GGA-PBE run on NbSnSSe3, sheet, on the lattice of VSnSSe3 finished: work function φ = 5.21 eV
r²SCAN run on CaCdZn10 intermetallic (P6/mmm), +1.2% [11-20] uniaxial strain finished: calculated E_gap = 0.00 eV
MACE-MPA-0 (machine-learned potential) run on molybdenum niobium nitride (MoNbN2) (P-6m2) finished: volume per atom = 10.5 Å3/atom
LAK run on Ta4GaTe4Se4 (F-43m) (remark: doubtful: it includes the strain energy of another functional's geometry) finished: enthalpy of formation = -0.60 eV atom⁻¹
MACE-MPA-0 (machine-learned potential) run on titanium tungsten germanide (TiWGe) (P-62m) finished: volume per atom = 15.8 Å3/atom
vdW-DF-C09 run on RuCuAl2 intermetallic (Cmme), +2.4% [100] uniaxial strain finished: DOS near EF (about ±0.2 eV) = 0.519 states/eV per atom, strain energy Es = 7.351 meV/atom, uniaxial stress (tension positive) = 6.737 GPa
HSE run on Cu3TaAs2I2 (Cmm2), +0.75% biaxial strain in the (010) plane finished: calculated Eg (direct) = 1.571 eV
vdW-DF-C09 run on LiMg2Ag intermetallic (Fm-3m) finished: bulk modulus K = 49 GPa